First-principles data

rSCAN predicts that trigonal SnSi$_{2}$CGe$_{2}$ (P3m1, No. 156) (remark: doubtful) has a density of states within about 0.4 eV of the Fermi energy of 0.092 states/eV per atom.

rev-vdW-DF2 gives InAgO (Pma2) (-1.6% uniaxial strain along [010]) a density of states within about 0.4 eV of the Fermi energy of 0.149 states/eV per atom, a total energy per atom referenced to zero strain of 0.348 meV atom⁻¹ and a tension-positive uniaxial stress of -0.308 GPa.

WC predicts that trigonal Ru$_{2}$Ni$_{5}$Ge$_{2}$Si$_{2}$ (P3m1, No. 156) has a density of states within about 0.4 eV of the Fermi energy of 0.623 states/eV per atom.

DFT-PBEsol gives monoclinic TiIr$_{3}$O$_{8}$ (C2/m, No. 12) a density of states within about 0.4 eV of the Fermi energy of 0.411 states/eV per atom.

DFT (LDA) predicts that hexagonal NbMo$_{3}$S$_{8}$ (P$\bar{6}$m2, No. 187) (biaxial ε$_{∥}$ = +3%, (0001) plane) (remark: doubtful) has a density of states within about 0.4 eV of the Fermi energy of 0.201 states/eV per atom.

DFT (LDA) predicts that orthorhombic CoNi$_{3}$Si$_{8}$ (Cmmm, No. 65) has a density of states within about 0.4 eV of the Fermi energy of 0.199 states/eV per atom.

DFT (LDA) gives monoclinic TaAsO (C2/m, No. 12) a density of states within about 0.4 eV of the Fermi energy of 0.295 states/eV per atom.

AM05 gives hexagonal ThMn$_{2}$ (P6$_{3}$/mmc, No. 194) (NSP calculation) a density of states within about 0.4 eV of the Fermi energy of 1.877 states/eV per atom.

rev-vdW-DF2 predicts that Ta2W2Se5Te3 (P3m1) (+4.5% biaxial strain in the (0001) plane, other dimensions held) (remark: doubtful: the average over energy may be far from the value at the Fermi level itself, and can even change the other way) has a density of states within about 0.4 eV of the Fermi energy of 0.392 states/eV per atom.

DFT-PBE predicts that rhombohedral SrSiSb (R3, No. 146) (at p = 1.5 GPa) has a density of states within about 0.4 eV of the Fermi energy of 0.426 states/eV per atom.

DFT-PBE predicts that Ta5NbV2C8 (P2/m) (+1.5% uniaxial strain along [100], other dimensions held) has a density of states within about 0.4 eV of the Fermi energy of 0.402 states/eV per atom, a total energy per atom referenced to zero strain of 4.287 meV atom⁻¹ and a tension-positive uniaxial stress of 8.534 GPa.

AM05 predicts that trigonal W$_{2}$MoSe$_{9}$ (P$\bar{3}$m1, No. 164) has a density of states within about 0.4 eV of the Fermi energy of 0.767 states/eV per atom.

DFT-PBE gives Mo3Nb3Al2C4 (P-3m1) (-1.5% uniaxial strain along [11-20], other dimensions held) a density of states within about 0.4 eV of the Fermi energy of 0.484 states/eV per atom, a total energy per atom referenced to zero strain of 3.885 meV atom⁻¹ and a tension-positive uniaxial stress of -6.244 GPa.

optB86b-vdW gives orthorhombic W$_{2}$GeSiO$_{8}$ (Cmm2, No. 35) a density of states within about 0.4 eV of the Fermi energy of 0.309 states/eV per atom.

LDA (VWN) predicts that tetragonal Ti$_{3}$TaNb$_{4}$Ru$_{8}$ (P4mm, No. 99) (at p = 4 GPa) has a density of states within about 0.4 eV of the Fermi energy of 0.770 states/eV per atom.

DFT-r2SCAN predicts that orthorhombic TiIr$_{2}$NbO$_{8}$ (Cmmm, No. 65) (in the TiV$_{2}$NbO$_{8}$ lattice) has a density of states within about 0.4 eV of the Fermi energy of 0.346 states/eV per atom.

WC gives orthorhombic MoCoSi (Amm2, No. 38) (uniaxial strain ∥ [001]: +1.5%, transverse dimensions constant) a density of states within about 0.4 eV of the Fermi energy of 0.695 states/eV per atom.

DFT-r2SCAN gives monoclinic Ge$_{2}$Si$_{5}$C$_{5}$ (Cm, No. 8) (at p = 3 GPa) (remark: doubtful) a density of states within about 0.4 eV of the Fermi energy of 0.107 states/eV per atom.

DFT-PBE gives tetragonal MoAl$_{2}$ (I4$_{1}$/amd, No. 141) (at p = 4 GPa) a density of states within about 0.4 eV of the Fermi energy of 0.764 states/eV per atom.

rSCAN predicts that tetragonal MoSi$_{3}$O$_{8}$ (P$\bar{4}$m2, No. 115) (at p = 12 GPa) has a density of states within about 0.4 eV of the Fermi energy of 0.179 states/eV per atom, a spin polarisation in the vicinity of the Fermi level of -20.44 % and a largest atomic spin magnetic moment of 0.462 Bohr magnetons.

DFT-PBEsol predicts that HfWO4 (Pmn21) has a density of states within about 0.4 eV of the Fermi energy of 0.349 states/eV per atom.

DFT-r2SCAN predicts that FeZn13 (C2/m) (+0.8% biaxial strain in the (001) plane) has a density of states within about 0.4 eV of the Fermi energy of 0.264 states/eV per atom.

LAK predicts that monoclinic Mg$_{10}$TlGa (C2, No. 5) (biaxial ε$_{∥}$ = -3%, (001) plane) has a density of states within about 0.4 eV of the Fermi energy of 0.341 states/eV per atom and a half-trace of the in-plane stress tensor (compression negative) of -2.299 GPa.

DFT-PBEsol predicts that Ta5WC2N4 (Cm) has a density of states within about 0.4 eV of the Fermi energy of 0.148 states/eV per atom.